Simulation summary

Crystal & Symmetry & Case & Theory & Remark & Result \\
\hline
Ca2TiNi3As4 & C222 & Sn substituting for As (site 2 of 3), 1 in 12 & r²SCAN & doubtful: it includes the strain energy of another functional's geometry & substitution energy 0.98 eV \\
Mg₃CrN₄ & Pmn2₁ & O-for-N substitution (O(N)) (site 2 of 3), 1 of 16 replaced & GW (G₀W₀@r2SCAN) & doubtful & calculated widest gap near the Fermi level 1.606 eV \\
Nb3Te & Pm-3n & Se substituting for Te, 6.25% Se & r²SCAN & - & lattice constant a 5.261 Å; mean distance from the doped site to its 12 nearest neighbours 2.908 Å; change in volume per atom -0.544 % \\
ordered Mg₀.₅Zn₀.₅S₀.₇₅Te₀.₂₅ & Cm & - & HSE06 & - & lattice constant a 13.40 Å; lattice constant b 4.034 Å; lattice constant c 7.068 Å; density 3.561 g/cm³; mean distance to the nearest neighbour 2.423 Å; β of the conventional cell 100.3 ° \\
MgAg₂GeO₄ & I-4 & - & rSCAN & - & calculated band gap 0.78 eV \\
PdAu₄In & C2/m & - & HLE17 & - & density of states within about 0.4 eV of the Fermi level 0.281 states/eV per atom \\
In₂AlGaNAs₃ & Aem2 & - & HSE06 & doubtful: it includes the strain energy of another functional's geometry & energy of mixing from In2Al2NAs3 and In2Ga2NAs3 in the Pmm2 structure 0.864 meV/atom \\
BaIn₆Al₂ & P4/mmm & - & HSE06 & - & volume 26.8 Å³/atom \\
Pb₇S₆Te & R-3m & - & HSE06 & - & calculated widest gap near the Fermi level 0.853 eV; calculated gap between filled and empty levels 0.853 eV \\
Zr8ZnN4 & P-1 & neutral Zr vacancy (site 2 of 2), 26-atom cell & r2SCAN+SOC & - & density of states within about 0.4 eV of the Fermi level 0.571 states/eV per atom \\
Y₃PTe₂ & - & (10-10) surface slab, approximately 11 Å thick, indexed in the ordered unit cell, with Se on the outermost Te sites & r²SCAN & - & density of states within about 0.2 eV of the Fermi level 0.490 states/eV per atom \\
Nb₄ZnSnC₂ & P-6m2 & - & PBEsol & - & density of states within about 0.2 eV of the Fermi level 0.493 states/eV per atom; shear modulus (Hill average) 98.58 GPa; Young's modulus (Hill average) 248.8 GPa; elastic constant C11 311.9 GPa; elastic constant C12 99.82 GPa; elastic constant C13 120.8 GPa \\